DFT results

According to r2SCAN, an O atom (bonded to 3 In and 1 Zn at 1.94 to 2.20 Å) in InGaZnO₄ with an amorphous structure (no defects, quench #5) (remark: such values missed their lab check; a learned potential made the glass) has a ¹⁷O C_Q of -1.95 MHz and a quadrupolar asymmetry parameter ηQ of 0.58. According to LAK on r²SCAN geometries, an O atom (bonded to 2 In and 2 Zn; to 3 In and 1 Zn without the defect; 2.24 Å from the defect) at an O vacancy (charge +2; the missing O was bonded to 2 In and 2 Zn; nearest metals Zn at 2.0 Å, Zn at 2.4 Å, In at 2.4 Å, In at 2.7 Å and Zn at 3.0 Å) in amorphous In-Ga-Zn oxide (In:Ga:Zn = 5:1:6) (remark: such values missed their lab check; a learned potential made the glass) has a ¹⁷O C_Q of 1.71 MHz. At the LAK on r²SCAN geometries level, an O atom (bonded to 3 Ga; 2.73 Å from the defect) at an O vacancy holding one H (charge -1; as H on metal; the missing O was bonded to 1 In and 2 Ga; nearest metals Ga at 1.9 Å, Ga at 2.0 Å, In at 2.2 Å, In at 3.1 Å and Ga at 3.2 Å) in amorphous In-Ga-O with In:Ga = 1:1 (remark: such values missed their lab check; a learned potential made the glass; it may ionize in a larger cell; metals trap two of the electrons, and in HSE06 such forms are almost never as stable as charge +1) shows a ¹⁷O C_Q of 3.94 MHz. According to r²SCAN with semicore states, an O atom (bonded to 2 Ga and 1 Zn at 1.82 to 1.97 Å) in amorphous 1:2:1 indium-gallium-zinc oxide (no defects, quench #2) (remark: such values missed their lab check; a learned potential made the glass) has a ¹⁷O C_Q of 4.71 MHz. According to r2SCAN, an O atom (bonded to 3 In and 1 Zn; to 1 In and 3 Zn without the defect; 1.48 Å from the defect) at interstitial H (charge -1; as a hydroxyl; nearest metals Zn at 2.0 Å, In at 2.4 Å, In at 2.7 Å, In at 2.7 Å and In at 3.0 Å) in amorphous In-Zn-O with In:Zn = 1:1 (remark: such values missed their lab check; a learned potential made the glass; metals trap two of the electrons, and in HSE06 such forms are almost never as stable as charge +1) has a ¹⁷O C_Q of 3.31 MHz and a quadrupolar asymmetry parameter ηQ of 0.31. According to HSE06 on r²SCAN geometries, an O atom (bonded to 3 Ga; 3.43 Å from the defect) at interstitial H (charge -1; as H on metal; nearest metals Zn at 1.6 Å, Ga at 1.8 Å, Ga at 2.7 Å, Ga at 3.4 Å and Ga at 3.4 Å) in amorphous In-Ga-Zn oxide (In:Ga:Zn = 1:4:1) (remark: such values missed their lab check; a learned potential made the glass; usually not the lowest form at this charge) has a ¹⁷O C_Q of 7.05 MHz. At the LAK on r²SCAN geometries level, an O atom (bonded to 3 Ga; 2.56 Å from the defect) at an O vacancy holding one H (charge +1; as H on metal; the missing O was bonded to 3 Ga; nearest metals Ga at 1.7 Å, Ga at 2.5 Å, Ga at 2.6 Å, Ga at 3.6 Å and Ga at 3.6 Å) in Ga₂O₃ with an amorphous structure (remark: such values missed their lab check; a learned potential made the glass; includes a lasting rearrangement of the glass) shows a ¹⁷O C_Q of 5.50 MHz. According to r2SCAN, an O atom (bonded to 2 In and 1 Ga; 2.60 Å from the defect) at interstitial H (charge -1; as H on metal; nearest metals In at 1.9 Å, In at 1.9 Å, Ga at 2.7 Å, Ga at 2.8 Å and Ga at 3.3 Å) in amorphous In-Ga oxide (In:Ga = 1:2) (remark: such values missed their lab check; a learned potential made the glass; usually not the lowest form at this charge) has a ¹⁷O C_Q of 5.56 MHz and a quadrupolar asymmetry parameter ηQ of 0.52. At the r²SCAN with semicore states level, an O atom (bonded to 1 In, 1 Ga and 1 Zn at 1.84 to 2.16 Å) in amorphous In-Ga-Zn oxide (In:Ga:Zn = 1:3:2) (defect-free, quenched sample 3) (remark: such values missed their lab check; a learned potential made the glass) shows a ¹⁷O C_Q of 4.76 MHz. At the LAK on r²SCAN geometries level, an O atom (neighbours Zn at 1.92 Å (which has 3 O), In at 2.10 Å (5 O), In at 2.12 Å (6 O); 2.68 Å from the defect) at interstitial H (charge -1; as H on metal; nearest metals Zn at 1.7 Å, Zn at 1.7 Å, In at 2.5 Å, Ga at 3.0 Å and Zn at 3.2 Å) in amorphous 2:1:1 indium-gallium-zinc oxide (remark: such values missed their lab check; a learned potential made the glass; usually not the lowest form at this charge) shows a ¹⁷O C_Q of 4.43 MHz and a quadrupolar asymmetry parameter ηQ of 0.45. At the LAK on r²SCAN geometries level, an O atom (bonded to 2 In and 1 Ga; 2.69 Å from the defect) at an O vacancy (charge 0; the missing O was bonded to 1 Ga and 2 Zn; nearest metals Ga at 1.6 Å, Zn at 1.7 Å, Zn at 1.8 Å, In at 3.0 Å and Ga at 3.4 Å) in amorphous 5:1:3 indium-gallium-zinc oxide (remark: such values missed their lab check; a learned potential made the glass) shows a ¹⁷O C_Q of 4.34 MHz. At the HSE06 on r²SCAN geometries level, an O atom (bonded to 4 Zn; 3.32 Å from the defect) at interstitial H (charge -1; as a hydroxyl; nearest metals Ga at 2.3 Å, Zn at 2.4 Å, Zn at 2.5 Å, Zn at 2.5 Å and In at 3.1 Å) in amorphous 1:1:2 indium-gallium-zinc oxide (remark: such values missed their lab check; a learned potential made the glass; it may ionize in a larger cell; metals trap two of the electrons, and in HSE06 such forms are almost never as stable as charge +1; the sign means little, as η is near 1) shows a ¹⁷O C_Q of 2.29 MHz. According to LAK on r²SCAN geometries, an O atom (bonded to 1 In, 1 Ga and 1 Zn; 3.61 Å from the defect) at interstitial H (charge +1; as a hydroxyl; nearest metals Ga at 2.3 Å, Zn at 2.4 Å, Ga at 2.8 Å, In at 3.1 Å and Zn at 3.2 Å) in amorphous 4:2:3 indium-gallium-zinc oxide (remark: such values missed their lab check; a learned potential made the glass; the sign means little, as η is near 1) has a ¹⁷O C_Q of 4.06 MHz. At the r2SCAN level, an O atom (bonded to 2 In, 1 Ga and 1 Zn; to 1 In, 1 Ga and 1 Zn without the defect; 2.54 Å from the defect) at an O vacancy holding one H (charge +1; as H on metal; the missing O was bonded to 2 In, 1 Ga and 1 Zn; nearest metals Zn at 1.8 Å, In at 2.0 Å, In at 2.1 Å, Ga at 2.8 Å and Ga at 3.5 Å) in amorphous 3:1:2 indium-gallium-zinc oxide (remark: such values missed their lab check; a learned potential made the glass) shows a ¹⁷O C_Q of 3.94 MHz and a quadrupolar asymmetry parameter ηQ of 0.51. At the r²SCAN with semicore states level, an O atom (bonded to 2 In and 1 Ga at 1.84 to 2.15 Å) (the higher in coupling of 2 such) in amorphous In-Ga-O with In:Ga = 3:1 (no defects, quench #3) (remark: such values missed their lab check; a learned potential made the glass) shows a ¹⁷O C_Q of 4.94 MHz. At the r2SCAN level, an O atom (bonded to 4 In; to 3 In without the defect; 2.68 Å from the defect) at interstitial H (charge -1; as a hydroxyl; nearest metals In at 2.4 Å, In at 2.5 Å, In at 2.6 Å, In at 2.8 Å and In at 3.1 Å) in In₂O₃ with an amorphous structure (remark: such values missed their lab check; a learned potential made the glass; the structure isn't a minimum in HSE06; metals trap two of the electrons, and in HSE06 such forms are almost never as stable as charge +1; includes a lasting rearrangement of the glass) shows a ¹⁷O C_Q of 3.43 MHz and a quadrupolar asymmetry parameter ηQ of 0.18.